DFT results

compound; symmetry; case; theory; remark; result
wurtzite AlN with 41.7% Sc on the cation sublattice, the Sc atoms filling neighboring basal planes in turn; -; no external stress, supercell composition Al₂₈Sc₂₀N₄₈, one polar domain; r2SCAN+rVV10; -; "piezoelectric constant e33 1.72 C/m²; piezoelectric constant e31 -0.53 C/m²; piezoelectric constant e15 -0.34 C/m²; piezoelectric constant e31,f of a clamped film -1.47 C/m²"
AlN (wurtzite), Zn content 8.33% and Si content 8.33% of cation sites; -; single-domain (0001) epitaxial film, 0% biaxial strain, alloy modeled by one Al₄₀Zn₄Si₄N₄₈ SQS; PBEsol; not checked against measurements; "elastic constant C11 368 GPa; elastic constant C12 135 GPa; elastic constant C13 107 GPa; elastic constant C33 352 GPa; elastic constant C44 105 GPa"
Sb3 cluster on Ta(110); -; lowest-energy 2D structure, lying flat; r2SCAN+rVV10; -; "shortest Sb-Sb distance within the cluster 3.10 Å; shortest distance to a surface Ta atom 2.76 Å; net Bader charge on the cluster -1.54 e; net Hirshfeld spin moment on the cluster 0.0 μB; adhesion energy against the free cluster frozen in this shape (positive if bound) 10.99 eV"
an isolated pair of neutral Rh atoms; -; lowest electronic state found, spin-unrestricted; scalar-relativistic MP2; unlike r2SCAN's; "net number of unpaired spins (1.3 Å apart) 0.00; net number of unpaired spins (2 Å apart) 2"
B2 RuAl; Pm-3m; averaged over orientations, single crystal with fully diffuse surfaces; r2SCAN + a Boltzmann size-effect model; "not checked against measurements; its bulk resistivity comes from a calculation that missed its lab check"; "thin-film resistivity at 295 K (5 nm thick) 12.3 μΩ cm; thin-film resistivity at 295 K (10 nm thick) 9.51 μΩ cm; thin-film resistivity at 295 K (20 nm thick) 8.03 μΩ cm; thin-film resistivity at 295 K (50 nm thick) 7.17 μΩ cm"
InGaZnO₄ (amorphous); -; "In atom (neighbours O at 2.05, 2.07, 2.14, 2.15 and 2.27 Å; nearest metal Ga at 3.04 Å; 5.32 Å from the defect) at an O vacancy (charge +1; the missing O was bonded to 2 In and 1 Ga; nearest metals In at 1.9 Å, In at 2.0 Å, Ga at 2.6 Å, Ga at 2.7 Å and In at 3.5 Å)"; HSE06 on r2SCAN geometries; a learned potential made the glass; "net s spin on the atom (in its PAW sphere) 0.004 electrons; net p spin on the atom (in its PAW sphere) 0.003 electrons; net d spin on the atom (in its PAW sphere) 0.001 electrons"
a free-standing (011) film of 8 cation layers cut from polar orthorhombic (Pca21) Hf0.5Zr0.5O2; -; polar axis c, Hf and Zr in alternate planes, in-plane lattice relaxed, with areas as cut, with 1 × (OH⁻ added on the positive face and H⁺ added on the negative face) per 37 Å² cell; LDA on r2SCAN+rVV10 geometries; "not checked against measurements; rough, as the bare film leaves this phase"; energy change from the bare film (per pair of charges put on the faces, taking up H2O, negative if favorable) 0.113 eV
O at the Σ27 (115)[1-10] symmetric tilt grain boundary in fcc Cu; -; solute concentration per unit boundary area: 1.0 nm⁻²; r2SCAN; "this method missed its lab check; may depend on the cell's size"; segregation energy from its most stable site in bulk Cu (negative if bound) (most stable site) -0.80 eV
H_i near the a-HfO₂/a-SiO₂ interface; -; site in a-SiO₂ at 0.7 Å from interface no. 2, bound to 1 O in the +1 state and to 1 Hf in the -1 state; TASK; "one site in one model; its depth differs with its charge; the same calculation in HSE06 missed its lab check"; transition level above valence band of amorphous HfO2 (+1/-1) 3.09 eV
SiCl₃F adsorbate on a Mo/Si-terminated (110) slab of tetragonal MoSi₂; -; -; detailed balance with unit sticking on optB88-vdW//rev-vdW-DF2; the same calculation in rev-vdW-DF2 missed its lab check on binding energies; "log10 of the desorption rate constant in s⁻¹ (200 °C) -2.2; log10 of the desorption rate constant in s⁻¹ (300 °C) 1.0; log10 of the desorption rate constant in s⁻¹ (400 °C) 3.2"
wurtzite GaN; P63mc; interstitial F, in the lowest form on its migration path; HSE06; "a rival form or path lies close; not checked against measurements"; "relaxation volume (charge -1, Fermi level at the valence band top) 8.3 Å³; relaxation volume (charge -1, Fermi level at the conduction band bottom) 2.2 Å³"
free-standing wz-AlN(11-20) (bulk space group P6_3mc, thickness of 10 cation layers); -; HF coverage of 3 per 27 Å² on each side; r2SCAN on r2SCAN+rVV10 geometries; "not checked against measurements; sensitive to the arrangement of H"; magnitude of the difference between its faces' vacuum levels 0.01 eV
the gas-phase dissociation Si(SiH3)Cl2⁻ → Si(SiH3)Cl + Cl⁻; -; -; ωB97M-V//ωB97X-D3(BJ); not checked against measurements; dissociation energy at 0 K 2.44 eV
dissociation of SiClI₂⁻ into SiI₂⁻ and Cl in the gas phase; -; -; ωB97M-V//ωB97X-D3(BJ); not checked against measurements; dissociation energy at 0 K 4.43 eV
solid Mg(tmeda)(hfac)2; -; crystal of discrete molecules packed in C2/c, 2 f.u. in the primitive cell; r2SCAN+rVV10//rev-vdW-DF2; the same calculation in rev-vdW-DF2 missed its lab check on differences between like compounds; "static sublimation energy (no vibrations) 140.6 kJ/mol; sublimation enthalpy at 298 K (estimated as the static energy minus 2RT) 135.6 kJ/mol"
In₂O₃ (amorphous); -; O atom (bonded to 3 In at 2.04 to 2.24 Å), defect-free, melt-quenched sample 2; LAK on r2SCAN geometries; "such values missed their lab check; a learned potential made the glass"; quadrupole coupling C_Q of ¹⁷O -3.65 MHz
TiN(111), with a full layer of O in the places of the next N, after adsorbing 12.9 Cl per nm²; -; reaction 1/2 Cl2(g) → Cl(surface), lateral cell area of 0.93 nm²; RPBE//r2SCAN+rVV10; "not checked against measurements; a rebuilt layer, which a real surface needn't reach"; "mean reaction energy (from zero up to this coverage) -1.09 eV; mean reaction energy (from 9.7 per nm² up to this coverage) -0.97 eV"
amorphous indium gallium zinc oxide with an atomic ratio of In:Ga:Zn = 4:1:1; -; "In atom (bonded to 6 O; 2.87 Å from the defect) at interstitial H (charge +1; as a hydroxyl; nearest metals In at 2.7 Å, In at 2.8 Å, In at 2.9 Å, In at 3.0 Å and In at 3.1 Å)"; LAK on r2SCAN geometries; "such values missed their lab check, which had only other elements; a learned potential made the glass; includes a lasting rearrangement of the glass"; quadrupole coupling C_Q of ¹¹⁵In 226 MHz
reaction Si2* → 2 Si* on Si-terminated MnP-type RhSi(011) (axes b < a < c); -; -; RPBE//rev-vdW-DF2; not checked against measurements; reaction energy (each species adsorbed separately) -0.59 eV
HfO₂ in the tetragonal P42/nmc phase with 6.25% tin substitution on the cation sublattice; -; polar-phase (001) in-plane lattice, ε∥ = -2%, this phase in its lowest-energy epitaxial orientation, single quasirandom Hf₃₀Sn₂O₆₄ supercell; r2SCAN+rVV10; "not checked against measurements; the tetragonal cell is distorted, and is tetragonal only on average"; "shortest edge of the pseudocubic cell 4.915 Å; middle edge of the pseudocubic cell 5.130 Å; longest edge of the pseudocubic cell 5.252 Å"
Ni3Sn-type LaAl3; P63/mmc; r2SCAN structure; PBEsol; -; "ballistic conductance per area (across the (0001) plane) 0.467 ×10¹⁵ S/m²; ballistic conductance per area (across the (10-10) plane) 0.223 ×10¹⁵ S/m²; ballistic conductance per area (across the (11-20) plane) 0.226 ×10¹⁵ S/m²; ballistic conductance per area (across the (10-11) plane) 0.394 ×10¹⁵ S/m²"
β-Si₃N₄; -; Pt on the Si site, charge -1, spin 1/2, about C1 symmetry, nucleus: Pt with 4 N at 1.97 to 2.12 Å, part of the defect and with the most spin; HSE06; "transition-metal guests' couplings missed their lab check; the orbital term is left out, and may be large"; axial ¹⁹⁵Pt hyperfine coupling b (A∥ = a + 2b) 304 MHz
Mo3Si; Pm-3n; randomly placed Mo vacancies, 12.0 per 100 lattice sites, or 16% of the Mo sites; PBEsol; -; "typical distance from Si to the nearest Si 4.01 Å; typical distance from Si to the nearest Mo 2.58 Å; typical distance from Mo to the nearest Mo 2.43 Å"
Mo(110) (clean surface); -; "reaction HfCp(NMe2)3 → C11H22HfN3* + H* (by C-H scission; HfCp(NMe2)3 = (cyclopentadienyl)tris(dimethylamido)hafnium), 1.12 nm² slab cell, gas phase at 10 Pa"; transition-state theory on rev-vdW-DF2//r2SCAN+rVV10; "this method missed its lab check on sticking probabilities; crowded by its periodic images"; "log10 of the net rate per site in s⁻¹, ignoring competing reactions (150 °C) 4.1; log10 of the net rate per site in s⁻¹, ignoring competing reactions (250 °C) 4.1; log10 of the net rate per site in s⁻¹, ignoring competing reactions (350 °C) 4.0; log10 of the net rate per site in s⁻¹, ignoring competing reactions (450 °C) 4.0"